Computed values

- CaNb2O6 (No. 12): PBE D_calc 4.19 g/cc, E_hull (compound itself excluded from the hull) -40 meV/atom, cohesive energy of the solid 6.72 eV atom⁻¹; vs experiment: CaNb2O6 (fersmite, Pbcn): density 4.79 g/cm³ (natural mineral, about 6 wt% rare-earth oxides and 2 wt% TiO2)